Crystal & Space group & Theory & Average volume per atom [Å3/atom] \\
\hline
Fr2NaSbCl6 & P63mc & HSEsol & 31.9 \\
TlAu$_3$S$_2$ & R-3m & r²SCAN+rVV10 & 27.3 \\
Li$_3$BaAlTe$_4$ & I222 & HSEsol & 28.0 \\
Zr$_3$NiAl$_3$Si$_2$ & P-62m & r²SCAN & 16.4 \\
LiMnPd$_2$ & Fm-3m & r²SCAN & 14.1 \\
Ni$_2$Mn$_5$O$_{12}$ & P-1 & GGA-PBE & 10.1 \\
Li4Fe3TiO8 & C2/m & r²SCAN+U & 9.2 \\
Zr$_3$N$_3$SF & R-3m & r²SCAN+rVV10 & 13.4 \\